* InGaAs (In fraction 0.25)/GaAsP (P fraction 0.3125), strained to GaAs (110): HSE06 + spin-orbit coupling conduction band offset E<sub>c</sub>(GaAs<sub>0.6875</sub>P<sub>0.3125</sub>) − E<sub>c</sub>(In<sub>0.25</sub>Ga<sub>0.75</sub>As) 0.282 eV, valence band offset E<sub>v</sub>(In<sub>0.25</sub>Ga<sub>0.75</sub>As) − E<sub>v</sub>(GaAs<sub>0.6875</sub>P<sub>0.3125</sub>) 0.247 eV, calculated band gap of In<sub>0.25</sub>Ga<sub>0.75</sub>As 0.976 eV, calculated band gap of GaAs<sub>0.6875</sub>P<sub>0.3125</sub> 1.505 eV